Computed values

Task: estimate the r²SCAN result for ScMg3Rh4 in R-3m.
Answer: magnetization M 0.00 Bohr magnetons per atom